Compound  Symmetry  Functional  Density of states within about 0.4 eV of the Fermi level [states/eV per atom]  Spin polarisation near the Fermi level [%]  Largest spin moment on one atom [μB]
Ru3Co2NiCu2  C222  TASK  1.018  -25.67  2.000